Calculated properties

We ran r2SCAN+SOC on CaZnSi (C2/m, No. 12) and found that its density of states within about 0.2 eV of the Fermi level is 0.246 states/eV per atom.
We ran DFT (PBEsol) on Ti6CoSe2 (P-62m, No. 189) and found that its density of states within about 0.2 eV of the Fermi level is 0.705 states/eV per atom, its shear modulus (Hill average) is 82.36 GPa, its Young's modulus (Hill average) is 208.9 GPa, its elastic constant C11 is 258.2 GPa, its elastic constant C12 is 103.6 GPa and its elastic constant C13 is 96.81 GPa.
We ran DFT (r2SCAN) on HfPtZn2 (Fm-3m, No. 225) and found that its density of states within about 0.2 eV of the Fermi level is 0.323 states/eV per atom, its mean Fermi velocity is 4.586 10⁵ m/s, its Drude plasma energy (mean over directions) is 3.747 eV and its resistivity times mean free path, ρλ (mean over directions) is 19.55 10⁻¹⁶ Ω m².
When La4Ga2N (I4/mmm, No. 139) is calculated with rVV10, the density of states within about 0.2 eV of the Fermi level is 0.787 states/eV per atom.
When Sc2AsSe (P63/mmc) is calculated with MN15-L, the density of states within about 0.2 eV of the Fermi level is 0.456 states/eV per atom.
When TiPtS3Se (P3m1) (+1.6% biaxial strain in the (0001) plane, other dimensions held) is calculated with DFT-LDA, the density of states within about 0.2 eV of the Fermi level is 0.352 states/eV per atom, the energy relative to the unstrained cell is 5.353 meV/atom and the mean in-plane stress, positive in tension is 3.001 GPa.
When Ti2CuGe (P4/mmm) (+1% biaxial strain in the (001) plane, other dimensions held) is calculated with optB88-vdW, the density of states within about 0.2 eV of the Fermi level is 1.024 states/eV per atom, the mean Fermi velocity is 2.467 10⁵ m/s, the energy relative to the unstrained cell is 2.188 meV/atom and the mean in-plane stress, positive in tension is 2.516 GPa.
We ran DFT (PBEsol) on ditantalum silicide (I4/mcm, No. 140) (+1.5% (001) biaxial strain) and found that its density of states within about 0.2 eV of the Fermi level is 0.561 states/eV per atom, its energy relative to the unstrained cell is 8.727 meV/atom and its mean in-plane stress, positive in tension is 6.008 GPa.
When ZrMoN (P4/nmm, No. 129) is calculated with DFT-LDA, the density of states within about 0.2 eV of the Fermi level is 0.431 states/eV per atom.
We ran DFT (PBEsol) on Sc5Co4Pd (P4/mmm) and found that its density of states within about 0.2 eV of the Fermi level is 0.534 states/eV per atom, its shear modulus (Hill average) is 53.36 GPa, its Young's modulus (Hill average) is 140.8 GPa, its elastic constant C11 is 208.5 GPa, its elastic constant C12 is 74.44 GPa and its elastic constant C13 is 103.7 GPa.
When Rh5Cu (P4/mmm, No. 123) is calculated with hybrid DFT (HSE06), the density of states within about 0.2 eV of the Fermi level is 0.872 states/eV per atom.
We ran rVV10 on ZrTaSnSe6 (P3m1, No. 156) and found that its density of states within about 0.2 eV of the Fermi level is 0.323 states/eV per atom, its shear modulus (Hill average) is 21.43 GPa, its Young's modulus (Hill average) is 53.93 GPa, its elastic constant C11 is 107.0 GPa, its elastic constant C12 is 27.61 GPa and its elastic constant C13 is 13.88 GPa.
We ran DFT (PBEsol) on ZrWCoSi2 (I-4m2, No. 119) ((110) in-plane biaxial strain of +3%, no out-of-plane cell relaxation) and found that its density of states within about 0.2 eV of the Fermi level is 0.914 states/eV per atom, its spin polarisation near the Fermi level is -29.89 %, its largest spin moment on one atom is 1.008 μB, its energy relative to the unstrained cell is 35.41 meV/atom and its mean in-plane stress, positive in tension is 11.71 GPa.
When VTi3 (Fm-3m, No. 225) is calculated with WC (remark: doubtful), the density of states within about 0.2 eV of the Fermi level is 1.509 states/eV per atom, the mean Fermi velocity is 2.450 10⁵ m/s and the largest spin moment on one atom is 1.534 μB.
We ran TM on GaAl3N3As (Cm, No. 8) and found that its density of states within about 0.2 eV of the Fermi level is 0.090 states/eV per atom.
When YPtAuAg (I-4m2, No. 119) (+1% axial strain in the [001] direction) is calculated with DFT (PBEsol), the density of states within about 0.2 eV of the Fermi level is 0.326 states/eV per atom, the mean Fermi velocity is 6.158 10⁵ m/s, the energy relative to the unstrained cell is 0.617 meV/atom and the uniaxial stress, positive in tension is 1.229 GPa.